| Formula | Symmetry | Case | Theory | Remark | Result |
|---|---|---|---|---|---|
| amorphous In-Ga-Zn oxide (In:Ga:Zn = 4:1:1) | - | In atom (with a share of the trapped electrons; neighbours O at 2.08, 2.15 and 2.16 Å; nearest metal Zn at 2.74 Å; 1.78 Å from the defect) at an O vacancy with one H 4.2 Å away (charge -1; as H on metal; the missing O was bonded to 1 In and 2 Ga; the metals nearest to the vacant site are Zn at 1.7 Å, In at 1.8 Å, In at 2.3 Å, In at 2.4 Å and Ga at 3.5 Å) | r²SCAN | such values missed their lab check, which had only other elements; a learned potential made the glass; metals trap two of the electrons, and in HSE06 such forms are almost never as stable as charge +1 | ¹¹⁵In nuclear quadrupole coupling constant (C_Q) -302 MHz; electric-field-gradient (EFG) asymmetry η 0.53 |
| alpha-Al2O3 | R-3c | La incorporated on the Al sublattice complexed with Ga incorporated on the Al sublattice, most favourable atomic arrangement for each defect charge | HSE | not checked against measurements | lowest eigenvalue of the elastic dipole tensor in charge state 0 (positive for lattice expansion) 22.0 eV; P_2 (q = 0), elastic dipole tensor eigenvalue with P_1 ≤ P_2 ≤ P_3 (positive for expansion) 39.7 eV; largest principal value of the elastic dipole tensor in charge state 0 (positive for lattice expansion) 40.2 eV |
| monoclinic HfO2 | P21/c | C on O's site next to Ta on Hf's site, charge -2, spin 1/2, on the O site with 4 Hf at a mean 2.20 Å, about C1 symmetry, nucleus: Hf with 7 O at 2.05 to 2.27 Å, 3.4 Å from the atom with the most spin | DD-PBE0 on HSE06 geometries | - | spin-up minus spin-down electron count in the atom's Voronoi cell 0.009 electrons |
| intermediate in the aqueous cleavage of the Ge-Si bond of GeH(SiH3)(OH)-SiH3 (a cluster model of SiGe) by F⁻ with NH4⁺ | - | 3 further explicit waters, etchant at 1 mol/L, its parts already together, direct path with no adduct; at this point: with the bond broken and a new group on the center | B3LYP-D4/C-PCM | - | length of the Ge–Si bond to the leaving group 4.181 Å; length of the new Ge-F bond 1.827 Å; angle between the newly bound group and the leaving group at the reaction center 101 degrees |
| pristine Ru(0001) | - | O atom (bonded to C and Ru, and to Ru of the surface; O-C 1.29 Å, O-Ru 2.12 Å, O-surface Ru 2.30 Å; one of 2 alike) of intact adsorbed Ru(acac)3, coverage 0.63 × 10¹⁴ cm⁻² | RPBE ΔSCF on r2SCAN+rVV10 geometries | its lab check passed, but had no case like this; partly dissociated, with a bond stretched by over 18% | E_B(O 1s) (E_F = 0, calibrated to one experimental line) 531.91 eV |
| α-cristobalite SiO2(101) with 4.9 single silanols per nm² | - | band of the rock of CH3 bonded to Si (mixed with the antisymmetric Si-C stretch of CH3 bonded to Si; the 3rd highest in wavenumber of 3 such; 2 modes per cell) at the reacting site before the step O-SiMe3* + SiCl4 → O-SiCl3* + SiMe3Cl (earlier: SiMe3(NMe2) binds at O-H and loses NMe2 as HNMe2), 1.6 nm² cell | HSE06-D3(BJ) | such values missed their lab check in r2SCAN+rVV10; less sure, as it couples to atoms that were held | intensity-weighted average harmonic wavenumber 674 cm-1 |
| bare Al(111) surface | - | band of the rock of CH3 bonded to Si (the lower in wavenumber of 2 such; 3 modes per cell) at the reacting site after the step SiMe3* → SiMe2* + Me* (earlier: SiMe3(NMe2) dissociates at its bond to NMe2), 1.1 nm² surface cell | r2SCAN+rVV10 | such values missed their lab check in r2SCAN+rVV10; the product may have lower forms | lowest harmonic normal-mode frequency within the band 709 cm-1; harmonic wavenumber of the highest mode in the band 759 cm-1 |
| H_i in the interfacial region of Al2O3 on Ge(001) | - | 2.2 Å into the Ge from interface 2, the lower (001) face of Ge against Al2O3, bonded to 1 O at charge +1, bonded to 1 Ge at charge -1 | HSE | one site in one model | net spin moment of the cell at charge -1 0.00 Bohr magnetons; nearest-neighbour distance of the H atom (H–Ge), q = -1 1.591 Å; IAO atomic charge of H for the defect in charge state -1 -0.09 e |
| TaN | P-62m | ε-phase structure, in shear on (01-10) along [0001], other stresses relaxed | r²SCAN | past the first instability in r2SCAN | lowest Christoffel eigenvalue ρv² over all propagation directions at 21% shear strain -1339.7 GPa |
| 4H-CSi | - | interstitial F complexed with Cl incorporated on the C sublattice, 4H polytype, charge -1, spin 1/2, on the hexagonal site of C, about C1 symmetry, nucleus: Si with 3 C at 1.83 to 1.84 Å, 1 Cl at 2.53 Å and 2 Si at 2.64 Å, with the most spin | HSE | - | spin-up minus spin-down electron count in the atom's Voronoi cell 0.317 electrons; atomic s spin population ρ_s (PAW sphere) 0.012 electrons; local p-channel spin population (PAW-sphere projection) 0.139 electrons; N_d↑ − N_d↓ in the atom's PAW sphere 0.011 electrons |
| Mg | P6_3/mmc | brittle cleavage parallel to the (10-10) crystallographic plane, cleaved between atomic layers spaced 1.83 Å apart | r²SCAN | - | areal density of broken bonds 36.8 per nm²; longitudinal stiffness coefficient C_nnnn along the plane normal n 71 GPa |
| clean rutile TiO2(110) | - | surface Ti atom (bonded to 5 O, and to Cl of the adsorbate; 1.3 Å below the adsorbate-free surface's top heavy atom; one of 3 alike) beside the adsorbed product of the step TiCl4 → TiCl3* + Cl*, coverage 0.87 × 10¹⁴ cm⁻² | r2SCAN ΔSCF on r2SCAN+rVV10 geometries | its lab check passed, but had no case like this; its calibration, in a metal, may not carry over; the product may have lower forms; less sure, as electrons probably drifted into a level that the hole pulls down; less sure for a transition metal in a compound | Ti 2p3/2 binding energy (referenced to the vacuum level of the adsorbate-free surface, calibrated to one measured line) 463.88 eV |
| reaction Mo(PhEt)2* → Mo(PhEt)* + PhEt* on Mo(321) precovered with 0.6 PhEt per nm² | - | 1.67 nm² cell, PhEt: ethylbenzene | optB88-vdW//rev-vdW-DF2 | the same calculation in rev-vdW-DF2 missed its lab check on clean surfaces' barriers; any barrier to entering the layer is left out | transition-state energy referenced to the vapor-phase reactant -5.06 eV |
| mixed H/F-terminated Ge(100)-(2×1), made from the one-H-per-dimer-atom surface by replacing 6.3 H per nm² with F | - | reaction H(surface) + 1/2 F2(g) → F(surface) + 1/2 H2(g), 1.28 nm² supercell | r2SCAN+rVV10 | this method missed its lab check on metals | cumulative average reaction energy up to this coverage, starting from zero -3.09 eV |
| CTi | Fm-3m | vacancy-mediated Na diffusion, on the Ti sublattice, in a pair with one Ti vacancy | r²SCAN | this method missed its lab check; a lower path may be missing | activation energy of diffusion at a fixed vacancy concentration 2.41 eV |
| reaction Rh(C2H4)2(acac)* → Rh(C2H4)(acac)* + C2H4* on Rh(211) precovered with 7.3 CO per nm² | - | 1.78 nm² cell, acac: acetylacetonate | harmonic transition-state theory on r2SCAN+rVV10//rev-vdW-DF2 | the same calculation in rev-vdW-DF2 missed its lab check on clean surfaces' barriers; the barrier may be far too high, as the path may not begin at the reactant's lowest pose; a lower path may have been missed; DFT didn't follow the whole path; the slab's lower magnetic state isn't used; may be too fast, as any rise to the separated fragments isn't counted | log10 k_fwd (s⁻¹) at 200 °C 1.3; log10 k_fwd (s⁻¹) at 300 °C 3.2; log10 k_fwd (s⁻¹) at 400 °C 4.5; log10 of the probability of reaction per impinging gas molecule at 300 °C, provided the layer does not block it 0.0 |
| a-InGaZnO4 terminated by OH at an areal density of 6.9 nm⁻² | - | band of the N-H stretch of hydrogen-bonded NH bonded to C and Si (one mode per cell) at the reacting site before the step O-SiH2(NHtBu)* + H2O → O-SiH2(OH)* + tBuNH2 (earlier: SiH2(NHtBu)2 binds at O-H and loses NHtBu as tBuNH2), 1.2 nm² surface cell | GGA-PBEsol | one small patch, and a learned potential made the glass | mean bond distance of the stretching bonds 1.038 Å |
| the reaction Ir(EtCp)(cod)* + O* → Ir(cyclo[C(CH2CH2)CHCHCHCH])(cod)* + OH* on Ir(100) | - | cod: 1,5-cyclooctadiene | rev-vdW-DF2 | this method puts whole depositions too far uphill; an adsorbate's ring lies on the surface, and has nearly left its metal | reaction energy for separately adsorbed reactants and products -3.39 eV |
| diamond cubic Si | Fd-3m | S on Si's site next to Te on Si's site, charge +1, spin 1/2, about Cs symmetry, nucleus: Si with 4 Si at 2.35 to 2.37 Å, 5.87 Å from the atom with the most spin, mean of 2 alike | HSE | probably depends on the cell's size; sensitive to the k-mesh; the isotropic part lacks core polarization | weakest principal silicon-29 hyperfine coupling -16.1 MHz; middle principal silicon-29 HFC value by magnitude -16.4 MHz; ²⁹Si HF tensor principal value A_ii (largest in magnitude) -17.8 MHz |
| hydroxylated rutile SnO2(110) with 4.7 terminal OH and 4.7 bridging OH per nm² | - | reaction O-ZnEt* + H2O → O-Zn(OH)* + C2H6 (co-reactant's ligand exchange; following O-H* + ZnEt2 → O-ZnEt* + C2H6; the grafted Zn is bonded to one O and one OH of the surface), 1.29 nm² supercell | HSE06-D3(BJ)//r2SCAN+rVV10 | not checked against measurements; sensitive to the slab's thickness | binding energy before reaction (negative if bound) -0.85 eV; reaction energy from separated reactants to separated products, best site found -0.44 eV |
| hexagonal La2O3 | P-3m1 | interstitial H complexed with Si incorporated on the La sublattice, charge -2, atom: Si with 3 O at 1.71 to 1.81 Å and 1 La at 3.22 Å, part of the defect | PBEsol ΔSCF on r2SCAN geometries | such values missed their lab check; the frozen core may make Si's shifts 10 to 20% too large | Si 2p core-level binding energy shift relative to substitutional Si on the La site in charge state +1 -1.52 eV |
| HfSiO4 | I41/amd | Fe on Hf's site, charge 0, spin 3, about C1 symmetry, nucleus: O with 1 Si at 1.67 Å and 1 Hf at 2.14 Å, 2.8 Å from the atom with the most spin | HSE | the ground state is unsure | Fermi contact hyperfine coupling a_iso of ¹⁷O -8.38 MHz; anisotropic ¹⁷O hyperfine coupling constant b (A∥ = a + 2b) -19.0 MHz; C_Q(¹⁷O) -12.1 MHz; EFG asymmetry (V_xx − V_yy)/V_zz 0.67; spin-up minus spin-down electron count in the atom's Voronoi cell 0.716 electrons; atomic s spin population ρ_s (PAW sphere) 0.011 electrons |
| amorphous In-Zn mixed oxide with a molar In-to-Zn ratio of 1:2 | - | O atom (neighbours Zn at 1.97 Å (which has 4 O), Zn at 2.08 Å (5 O), In at 2.17 Å (6 O), Zn at 2.37 Å (4 O); 2.57 Å from the defect) at interstitial H (charge -1; as H on metal; nearest metals Zn at 1.6 Å, In at 1.8 Å, Zn at 2.3 Å, Zn at 3.3 Å and In at 3.4 Å) | LAK ΔSCF on r2SCAN geometries | not checked against measurements; a learned potential made the glass; usually not the lowest form at this charge; without the cell's charged background, about 0.2 eV higher per unit of positive charge | O 1s core-level binding energy shift relative to the O average in the defect-free film -0.68 eV |
| gas-phase ion-pair formation e⁻ + CoH(cod) → Co(cod)⁺ + H⁻ + e⁻ | - | cod: 1,5-cyclooctadiene | B2GP-PLYP-D3(BJ)//ωB97X-D3(BJ) | not checked against measurements; a ground state's spin is unsure; spin-contaminated; an electronic state is unsure | 0 K thermochemical threshold energy 6.66 eV |